* As dangling bond (backed by two Ga) with S in place of the As near the interface of Al2O3 on As-terminated GaAs(001), 0.7 Å into the GaAs from interface 1, the upper As-terminated (001) face of GaAs against Al2O3: HISS (remark: one site in one model; shallow levels aren't counted; the carrier is trapped on other atoms nearby) stable charge with the Fermi level at the VBM of GaAs 1 e, stable charge with the Fermi level at the CBM of GaAs 0.00 e